Calculated properties

compound	space group	case	observed	theory	remark	result
orthorhombic MoCo5Pt6	Immm	-	-	PET-OMat-S (machine-learned potential)	-	lowest optical phonon at the zone centre (negative if imaginary) 83.06 cm⁻¹
Cu2CdGeTe4	I-42m	-	-	PBE0	-	calculated gap between filled and empty levels 1.228 eV
hexagonal CrMo2CN2	P-6m2	Se_N, 1 of 8 replaced	-	DFT (r2SCAN)	-	density of states within about 0.4 eV of the Fermi level 0.316 states/eV per atom; spin polarisation near the Fermi level 42.04 %; net spin moment of the cell 9.516 μB; largest spin moment on one atom 2.927 μB
rhombohedral InCrO2(11-20) surface	R-3m	9.0 Å thick	-	DFT (r2SCAN)	-	mean distance to the nearest neighbour 2.010 Å; distance between the film's outermost nuclei 7.481 Å; shortest distance between two atoms 1.873 Å
Zr6NO2	Pnnm	(001) surface, 19.4 Å film	-	hybrid DFT (HSE06)	-	calculated band gap 0.0 eV
monoclinic Mg8In3	C2/m	-	-	DFT (r2SCAN)	-	formation energy -0.1 eV per atom
TeSe2	-	isolated sheet	-	HISS	-	electron affinity 3.5 eV
rhombohedral LaRhPd2Al4	R-3m	neutral Al_Rh, 32-site supercell	-	DFT (r2SCAN)	-	mean outward shift of the defect site's first shell of neighbours 0.084 Å; largest shift of a host atom 0.100 Å
monoclinic Ba8CuGa2	C2/m	-	-	DFT-PBEsol	-	density of states within about 0.4 eV of the Fermi level 1.007 states/eV per atom; shear modulus (Hill average) 8.71 GPa; Young's modulus (Hill average) 21.99 GPa; Poisson's ratio (Hill average) 0.262
rhombohedral TaV3Te8	R-3m	isolated sheet, 1-layer	-	rev-vdW-DF2	-	density of states within about 0.2 eV of the Fermi level 0.564 states/eV per atom; spin polarisation near the Fermi level 8.39 %; largest spin moment on one atom 1.113 μB
φ-AgIn2(100) surface	-	13.6 Å thick	bulk AgIn2 (C16, I4/mcm): band gap = 0 eV (a metal, no gap)	hybrid DFT (HSE06)	-	calculated band gap 0.0 eV
monoclinic ordered Sn0.25Ge0.625Si0.125	Pm	neutral V_Ge (site 5 of 5), 32-site supercell	-	hybrid DFT (HSE06)	-	density of states within about 0.4 eV of the Fermi level 0.154 states/eV per atom
monoclinic Ba2LuInO5	Cm	-	-	hybrid DFT (HSE06)	-	density 6.776 g/cm³; mean distance to the nearest neighbour 2.209 Å; lattice constant a 12.08 Å; lattice constant b 4.373 Å; lattice constant c 6.370 Å; β of the conventional cell 110.2 °
monoclinic SrLaAgSe3(010) surface	P21/m	8.5 Å thick	-	HISS+SOC	-	electron affinity 2.9 eV
CaYRh4Sn2	P-6m2	-	-	hybrid DFT (HSE06)	doubtful: it includes the strain energy of another functional's geometry	formation energy -0.8 eV per atom
TiCl2	-	vanadium-for-Ti substitution in a sheet, 1 of 12 replaced	-	hybrid DFT (HSE06)	-	net spin moment of the cell 1 μB; largest spin moment on one atom 2.337 μB
Ba2Zn2SiSn	P-6m2	-	-	DFT (r2SCAN)	-	lattice constant a 4.525 Å; lattice constant c 9.948 Å; density 5.197 g/cm³; mean distance to the nearest neighbour 2.919 Å; shortest distance between two atoms 2.613 Å
orthorhombic MoPt2Si2Ge(010) surface	Pmc21	9.3 Å thick	-	DFT (r2SCAN)	-	surface energy 2.6 J/m²
orthorhombic Cd2ZnS2Te(010) surface	Imm2	4.2 Å thick	-	DFT (r2SCAN)	-	ionization energy 5.1 eV
tetragonal MnCo3Ga4(110) surface	P4/mmm	7.9 Å thick	-	PET-OMat-S (machine-learned potential)	-	surface energy 1.4 J/m²
monoclinic ordered GaP0.375As0.625	Cm	neutral P_As (site 2 of 5), pure-element reservoirs, 32-atom supercell	-	r2SCAN+D3(BJ)-ATM	-	formation energy -0.1 eV
cubic PuB12	Fm-3m	-	-	hybrid DFT (HSE06)	-	density of states within about 0.4 eV of the Fermi level 0.102 states/eV per atom; spin polarisation near the Fermi level 13.94 %; largest spin moment on one atom 4.299 μB
rhombohedral La2Rh3Ni	R-3m	Au_Rh, 1 of 12 replaced	-	DFT (r2SCAN)	-	density of states within about 0.4 eV of the Fermi level 0.614 states/eV per atom
wurtzite ZnS	P63mc	Rh substituting for Zn, 1 in 18	-	PBEsol+DMFT	-	largest lasting moment of a d shell in the paramagnet 2.285 μB; largest instantaneous moment of a d shell 2.404 μB
Pd5Au2Cu	Pbam	neutral Pd vacancy (site 1 of 3), 32-atom cell, from the pure elements	-	hybrid DFT (HSE06)	doubtful: it includes the strain energy of another functional's geometry	formation energy 1.3 eV
tetragonal TiNbCN(110) surface	I41md	4.6 Å thick	-	hybrid DFT (HSE06)	-	density of states within about 0.2 eV of the Fermi level 0.350 states/eV per atom
orthorhombic Sn3ZnO4	Amm2	isolated sheet, number of layers: 3	-	r2SCAN+D3(BJ)	-	hole mass (harmonic mean over directions) 1.161 m_e
HBiSe2O6	Cmc21	sheet, 3 layers	-	HLE16	doubtful	electron affinity 4.2 eV
tetragonal Pd7InSb2(100) surface	I4/mmm	6.0 Å thick	-	DFT-PBEsol	-	surface energy 1.3 J/m²
TiPdZnAl	F-43m	(110) surface, 8.7 Å film	-	r2SCAN+SOC	-	density of states within about 0.2 eV of the Fermi level 0.413 states/eV per atom
monoclinic Na6CdGe2(010) surface	C2/m	7.8 Å thick	-	r2SCAN+SOC	-	work function 3.1 eV
rhombohedral Ti2Ir3Sn2(11-20) surface	R3m	11.0 Å thick	-	PET-OMat-S (machine-learned potential)	-	surface energy 1.4 J/m²